First-principles data

[HSE06] TiPt4Pd3Si8 (Pm): density of states within about 0.4 eV of the Fermi level = 0.278 states/eV per atom
[mBEEF] In3Ni2 (No. 164), Er replacing In (11-fold site), substitution level 1/18: density of states within about 0.4 eV of the Fermi level = 0.458 states/eV per atom, spin polarisation near the Fermi level = -24.19 %, net spin moment of the cell = 2.923 μB, largest spin moment on one atom = 2.611 μB
[rev-vdW-DF2] PtAgCuAl₉ (P4mm): density of states within about 0.4 eV of the Fermi level = 0.293 states/eV per atom
[LAK] Mg₄Ag₃ (R-3), neutral point defect Va_Ag, supercell size: 28 atoms (remark: doubtful): density of states within about 0.4 eV of the Fermi level = 0.310 states/eV per atom
[PBEsol] Ba₂Mg₃Al (R-3m): density of states within about 0.4 eV of the Fermi level = 0.806 states/eV per atom
[PBEsol] Y6Sb5Se (C2/m), neutral N interstitial, 36-atom cell: density of states within about 0.4 eV of the Fermi level = 0.208 states/eV per atom
[SG4] Mo₅B₃ (Fmmm), point defect Ga_B (10-fold site), 1 in every 12 substituted: density of states within about 0.4 eV of the Fermi level = 0.525 states/eV per atom
[optB88-vdW] Nb2Mn3Al (P63/mmc): density of states within about 0.4 eV of the Fermi level = 1.177 states/eV per atom, spin polarisation near the Fermi level = 42.02 %, largest spin moment on one atom = 0.854 μB